First-principles data

Formula; Symmetry; System; Theory; Remark; Result; lab value
rhombohedral MnCoNi6; R-3m; -; LDA (VWN); -; "D(E) averaged from about 0.2 eV below to about 0.2 eV above EF 1.442 states/eV per atom; spin polarization ratio near the Fermi energy -26.36 %; largest on-site spin moment 2.900 μ_B"; -
Ti3Mn; Pm-3m; -; AM05; -; average volume per atom 15.2 Å³/atom; -
hexagonal trisodium bismuthide; P6_3/mmc; -; PBEsol; -; "stiffness matrix element C44 7.35 GPa; ν_VRH 0.254; longitudinal sound velocity vl (polycrystalline) 2.929 km/s; shear sound speed (polycrystalline) 1.683 km/s; elastic-constant Debye temperature TD 178.0 K"; -
arsenolite (As2O3); Fd-3m; -; rev-vdW-DF2; -; effective mass of electrons 1.13 m_0; -
rhombohedral Y2CoAgBi2; R3m; +2% biaxial strain in the (0001) plane; TASK; -; calculated bandgap energy 0.41 eV; -
trigonal GaSc2H9; P-3m1; -; PET-OMat-S (machine-learned potential); without LO-TO splitting; maximum zone-center phonon frequency (no LO-TO splitting) 1846 1/cm; -
B2 TiRu; Pm-3m; -; PBEsol; -; D(E) averaged from about 0.2 eV below to about 0.2 eV above EF 0.269 states/eV per atom; -
monoclinic Al3PAsSb; Cm; -; MACE-MPA-0 (machine-learned potential); -; average volume per atom 24.2 Å³/atom; -
TaMo; R-3m; +3% biaxial strain in the (0001) plane; PET-OMAD-S (machine-learned potential); -; average volume per atom 16.8 Å³/atom; -
NbMnB; P-62m; -; PET-OMat-S (machine-learned potential); -; formation enthalpy -0.57 eV/atom; -
trigonal nickel dibromide; P-3m1; -; LDA; -; "stiffness matrix element C33 27.26 GPa; stiffness matrix element C44 6.42 GPa; ν_VRH 0.278"; -
tetragonal nickel disilicide; I4/mmm; -; LDA; -; formation enthalpy -0.05 eV/atom; NiSi2 (Fm-3m): formation enthalpy = -94.2 kJ/mol (298 K)
CSi3; R3m; -; PBEsol; -; average volume per atom 14.4 Å³/atom; -
orthorhombic MoAg; Cmmm; -3% uniaxial strain along [100]; PBE; -; "D(E) averaged from about 0.2 eV below to about 0.2 eV above EF 0.665 states/eV per atom; avg. Fermi velocity vF 5.642 10⁵ m/s"; -
rhombohedral FeCo2Ni; R-3m; -; PET-OMat-S (machine-learned potential); -; "G_VRH 55.30 GPa; isotropic Young's modulus in the Voigt–Reuss–Hill (VRH) scheme 146.9 GPa; stiffness matrix element C11 274.3 GPa; stiffness matrix element C12 114.3 GPa; stiffness matrix element C13 60.96 GPa; stiffness matrix element C33 266.7 GPa"; -
zinc-blende SiGe; F-43m; -1% biaxial strain in the (001) plane; MACE-MPA-0 (machine-learned potential); -; average volume per atom 21.5 Å³/atom; -
indium sesquitelluride; -; two-dimensional crystal; HSE06+D3(BJ); -; calculated Eg^dir 1.441 eV; -
tetragonal Sc3InN4; P4/mmm; -; PBE; -; calculated Eg^dir 0.349 eV; -
Si9Ge3N16; P1; -; PET-OMat-S (machine-learned potential); -; average volume per atom 11.2 Å³/atom; -
cubic cadmium(II) selenide; F-43m; at 2 GPa; PBEsol+D3(BJ); -; calculated Eg^dir 0.779 eV; CdSe (sphalerite, F-43m) at ambient pressure: band gap = 1.7 eV (300 K, direct)
monoclinic Au2Ag3In5Sn2; Cm; -1% biaxial strain in the (001) plane; PBEsol; -; "cell parameter a 10.18 Å; b lattice parameter 4.478 Å; lattice parameter c 12.03 Å; mass per unit volume 9.787 g cm⁻³; ⟨dNN⟩ 2.896 Å; shortest Sn–neighbor distance in the first coordination shell 2.866 Å"; -
rhombohedral KAgBrI; R3m; at 0.5 GPa; LDA; -; average volume per atom 28.8 Å³/atom; -
orthorhombic Co2Cl3I3; Amm2; -; PET-OMat-S (machine-learned potential); doubtful: it includes the strain energy of another functional's geometry; formation enthalpy -0.51 eV/atom; -
rhombohedral CdGa2PbO6; R-3; at 3 GPa; r2SCAN; -; effective mass of electrons 0.26 m_0; -
trigonal GaAlPSb; P3m1; -; PBE; without LO-TO splitting; maximum zone-center phonon frequency (no LO-TO splitting) 412 1/cm; -
cubic WGeO4; P2_13; -; PBE; -; average volume per atom 18.7 Å³/atom; -
Fe5CoNi4; P2/m; +1% biaxial strain in the (001) plane, other dimensions held; PBEsol; -; "D(E) averaged from about 0.2 eV below to about 0.2 eV above EF 0.787 states/eV per atom; spin polarization ratio near the Fermi energy -37.96 %; largest on-site spin moment 2.565 μ_B; strain energy 3.407 meV/atom; half-trace of the in-plane stress tensor (compression negative) 4.748 GPa"; -
orthorhombic KTlAl2H8; Cmmm; -; PBEsol; -; formation enthalpy -0.04 eV/atom; -
InAlO3; Cc; +3% uniaxial strain along [010]; revPBE; -; calculated Eg^dir 2.351 eV; -
orthorhombic V2NbCN2; Immm; -; WC; doubtful: it includes the strain energy of another functional's geometry; formation enthalpy -1.10 eV/atom; -
PbO; -; sheet, +1% biaxial strain in its plane; PBEsol; -; valence band maximum below the vacuum level 4.85 eV; -
orthorhombic Pd3Nb2Se8; Pbam; -3.6% biaxial strain in the (010) plane; PBE; doubtful: the gap is so narrow that the bands may be inverted; effective mass of electrons 0.37 m_0; -